Within r²SCAN+rVV10, SrHfS4 (P21) is found to have a cell volume per atom of 20.8 Å^3/atom.

Within DFT-r2SCAN, the (0001) surface plane of Sc$_{4}$Co$_{3}$B$_{4}$ (#191) is found to have a surface energy of 1.93 J/m².